zirconium monocarbide (ZrC) in Fm3̄m, #225, vacancy-mediated silicon diffusion, occupying the Zr lattice site, associated with a missing Zr atom by RPBE on r2SCAN geometries (remark: not checked against measurements) -> solute-vacancy binding energy (positive if they attract) 2.71 eV
V2N in P-31m, Ge migration by the vacancy mechanism, on V's site, paired with a vacancy of V by r2SCAN meta-GGA (remark: not checked against measurements; the host rearranges differently round the pair and the lone vacancy) -> solute-vacancy binding energy (positive if they attract) 1.14 eV
HfB2 in P6/mmm, La migration by the vacancy mechanism, on Hf's site, paired with a vacancy of Hf by r2SCAN meta-GGA (remark: not checked against measurements; may not be converged with the cell's size) -> solute-vacancy binding energy (positive if they attract) -0.05 eV
purple gold (AuAl₂) in Fm3̄m, #225, vacancy-mediated germanium diffusion, occupying the Al lattice site, associated with a missing Al atom by PBEsol on r2SCAN geometries (remark: not checked against measurements) -> solute-vacancy binding energy (positive if they attract) 0.27 eV
intermetallic IrAl in Pm3̄m, #221, vacancy-mediated tungsten diffusion, occupying the Al lattice site, associated with a missing Al atom by RPBE on r2SCAN geometries (remark: not checked against measurements; may not be converged with the cell's size) -> solute-vacancy binding energy (positive if they attract) 0.40 eV
tungsten semicarbide (W₂C) in P3̄1m, #162, vacancy-mediated potassium diffusion, occupying the W lattice site, associated with a missing W atom by PBEsol on r2SCAN geometries (remark: not checked against measurements) -> solute-vacancy binding energy (positive if they attract) 1.99 eV
niobium(IV) carbide (NbC) in Fm3̄m, #225, vacancy-mediated lithium diffusion, occupying the Nb lattice site, associated with a missing Nb atom by PBEsol on r2SCAN geometries (remark: not checked against measurements; the ideal crystal is unstable in this method; may not be converged with the cell's size) -> solute-vacancy binding energy (positive if they attract) -0.26 eV
iridium dioxide (IrO₂) in P4₂/mnm, #136, vacancy-mediated germanium diffusion, occupying the Ir lattice site, associated with a missing Ir atom by optB86b-vdW on r2SCAN geometries (remark: not checked against measurements) -> solute-vacancy binding energy (positive if they attract) 0.00 eV